DFT results

MgCu2O4 (Pmna) by PBEsol+U → volume 10 Å³ per atom
FeCuN (P4/nmm), at 12 GPa by HSE06 → volume 10 Å³ per atom
MgBeGe₂As₂P₂ (C2, No. 5) by PBEsol+D3 → volume 20 Å³ per atom
TaWTi₂C₄ (R3m, No. 160) by HSE06 → volume 10 Å³ per atom